Computed values

Compound	Symmetry	Theory	Result
Pd4Pt2B	Fddd	r²SCAN	average Bader volume of Pd 14.9 Å^3; average Bader volume of Pt 17.2 Å^3; average Bader volume of B 5.0 Å^3
CaYCuSi3	Fmmm	r²SCAN	Fermi-level density of states 0.38 per eV per atom
Sr2BN2H	Pnma	HSE	calculated smallest direct band-gap energy E_g,dir 4.10 eV; calculated band gap with SOC 4.08 eV
CrAsTe4	P2/m	r²SCAN+rVV10	normalized volume derivative of the magnetic moment, (V/M)(dM/dV) 0.89; bulk modulus −V(∂P/∂V) 42.8 GPa